r²SCAN+rVV10 on rev-vdW-DF2 geometries predicts that an ordered monolayer of the amine C12H27N (R-NH2 → RNH2*, R = dodecyl) on pristine (110) surface of rutile SnO<sub>2</sub> (remark: this kind of calculation missed its lab check; sensitive to the slab's thickness; at one density or more, not every molecule is bonded to the surface) has a surface density that minimises the energy per adsorbed molecule (2.33, 3.11 and 4.66 compared) of 2.33 molecules/nm². PBEsol ΔSCF on r²SCAN+rVV10 geometries predicts that a C atom (in C4H12NSi; bonded to 3 H and N; 2.5 Å above the adsorbate-free surface's top heavy atom) of reacted SiMe2(NMe2)2 (split into C4H12NSi (on Ga and O) and C2H6N (on Ga)) on bare (010) β-Ga<sub>2</sub>O<sub>3</sub> (coverage 0.73 per nm²) (remark: its lab check passed, but had no case like this; the surface is metastable, as it has a lower form; other products may be lower) has an E<sub>B</sub>(C 1s) (adsorbate-free surface E<sub>vac</sub> = 0, calibrated to one experimental line) of 292.00 eV. LAK ΔSCF on r²SCAN geometries gives an O atom (neighbours Zn at 2.00 Å (which has 4 O), In at 2.19 Å (6 O), In at 2.27 Å (6 O), In at 2.28 Å (6 O)) in a-InZnO (In:Zn = 2:1) (defect-free, quenched sample 6) (remark: not checked against measurements; a learned potential made the glass) an oxygen 1s core-level binding energy minus its mean value in the film without defects of 0.13 eV. DD-r²SCAN predicts that N on O's site next to Y on Zr's site in ZrSiO4 (I41/amd) (in its lowest form at each charge) (remark: the pair may not be bound; the supercell may bias an open shell's anisotropy; not checked against measurements) has a minimum principal component of the elastic dipole tensor, charge state -1, Fermi level at the valence band maximum (positive for expansion) of 13.7 eV, an intermediate principal value of the elastic dipole tensor (positive = expansive) for charge state -1, Fermi level at the VBM of 16.5 eV and a largest eigenvalue of the defect force-dipole tensor at charge -1, with the Fermi level at the valence band edge (positive when the defect expands the lattice) of 19.5 eV. r²SCAN-D4//ωB97X-D3(BJ) predicts that gaseous Fe(C6H6)(C4H6) (name: (benzene)(butadiene)iron) (remark: not checked against measurements; the double hybrid and the other functionals disagree; the ion is at best metastable) has an adiabatic electron affinity E<sub>ea</sub> of -0.08 eV and a negative-ion vertical detachment energy of 1.31 eV. rev-vdW-DF2 gives layer of P adatoms on the (110) surface of RuAl with mixed Al-Ru termination (1.01 nm² cell) (remark: at best metastable in rev-vdW-DF2) a work function for an areal density of 16.8 adsorbates per nm² of 4.69 eV and an average net Bader charge on each adsorbate at 16.8 nm^-2 of -0.16 e. DFT (r2SCAN) gives HfO<sub>2</sub>:Mg,Nb (6.25 and 12.5 cat%, respectively) in the monoclinic P21/c phase (stress-free, one quasi-random Hf26Nb4Mg2O64 cell) (remark: not checked against measurements) a direction-averaged optical permittivity of 4.69. r²SCAN+rVV10 predicts that one Ge atom adsorbed on Si(111) with each topmost Si atom capped by a single Cl (remark: not checked against measurements; the adatom is metastable, as it's lower once it enters or rearranges the surface) has an E<sub>ads</sub> (vs. isolated atom, negative = bound) of -0.959 eV. DFT-PBEsol predicts that N atom adsorption on the (111) surface of cubic Rh (metallic rhodium) (Fm-3m) (unreconstructed, with the B step (close-packed, with a triangular microfacet), on the vicinal (332) surface with terraces 12.3 Å wide, one N per 8.0 Å of step, with N in the terrace's middle, in an hcp hollow, bonded to 3 Rh of the terrace) has a height relative to the unrelaxed terrace of 1.02 Å and a minimum N-Rh distance of 1.89 Å. CCSD(T) with measured sublimation enthalpies and rev-vdW-DF2's formation energy of the solid gives the reaction Sc(N(CH3)2)3(g) + 6 [AlH(CH3)2]2(g) → Al3Sc(s) + 9 Al(CH3)3(g) + 3 HCN(g) + 9 H2(g) a ΔH<sub>rxn</sub>(298 K) of 7.08 eV. LAK on r²SCAN geometries predicts that a Ga atom (bonded to 5 O at 1.83 to 1.99 Å) in amorphous In-Ga oxide (In:Ga = 1:2) (defect-free, quenched sample 4) (remark: such values missed their lab check; a learned potential made the glass) has a ⁷¹Ga C_Q of -18.2 MHz. HSE06-D3(BJ)//r²SCAN+rVV10 predicts that the etch step COF2(g) → COF (on 1 P) + F (on 1 Ga) (COF2 breaking its C-F bond) on bare GaP(110) surface (1.25 nm² cell) (remark: not checked against measurements) has a product energy with respect to the separated reactants of -1.10 eV. DFT (r2SCAN) gives interstitial H in a non-crystalline In-Al-Zn mixed oxide (In:Al:Zn = 3:1:2 by moles of metal) (charge -1, with H bonded to Zn at 1.57 Å, Zn at 1.66 Å, and 2.31 Å from the nearest O) (remark: a learned potential made the glass; this method's wavenumbers just missed their lab check) a wavenumber of the stiffest harmonic H mode of 1853 cm^-1 and a QTAIM charge of H of -0.40 e. DFT (LDA) gives polar orthorhombic (Pca21) Hf0.5Zr0.5O2 ((011) film at 0% biaxial strain, one quasi-random Hf16Zr16O64 cell, uniform polarization reversal with the polar and spacer layers swapping roles) (remark: the same calculation in r2SCAN+rVV10 missed its lab check; real films switch at far lower fields) an intrinsic coercive field from the maximum slope of the switching path, forward of 14.5 MV/cm and an intrinsic coercive field from the maximum slope of the switching path, backward of 14.5 MV/cm. PBEsol on HSE06 geometries predicts that Li<sub>Mg</sub>-Sc<sub>Mg</sub> in rock-salt magnesia (charge +1, spin 1/2, about Cs symmetry, nucleus: O with 6 Mg at 2.08 to 2.14 Å, 2.93 Å from the atom with the most spin, mean of 2 alike) (remark: HSE06, which gave the structure, may spread the hole too far) has an isotropic hyperfine parameter a for ¹⁷O of -1.14 MHz, an axial component of the ¹⁷O hyperfine tensor, (A∥ − A<sub>iso</sub>)/2 of -7.01 MHz, a nuclear quadrupole coupling constant of ¹⁷O of -0.77 MHz and a local spin population from Voronoi analysis of 0.044 electrons. ωB97M-V/C-PCM//B3LYP-D4 predicts that Si–N bond cleavage in the silicon nitride cluster model Si(NHSiH<sub>3</sub>)F<sub>2</sub>-NHSiH<sub>3</sub> by two HF molecules in aqueous solution (3 further explicit waters, etchant at 1 mol/L, its parts already together, associative path) (remark: this method missed its lab check) has a Gibbs free energy of the reactant complex relative to the separated reactants at 25 °C of 40.0 kJ mol⁻¹, a ΔG at 25 °C from the separated reactants to the first transition state (Si–F bond formation with hydrogen transfer) of 57.4 kJ mol⁻¹, a Gibbs energy change from the separated reactants to the first intermediate (adduct) at 25 °C of 32.4 kJ mol⁻¹, a ΔG(IM2) relative to isolated reactants (adduct, T = 25 °C) of 1.1 kJ mol⁻¹, a ΔG(INT3, adduct) vs. separated reactants at 25 °C of 22.0 kJ mol⁻¹ and a ΔG<sub>IM4</sub> relative to the sum of the isolated reactants (adduct, T = 25 °C) of -28.8 kJ mol⁻¹.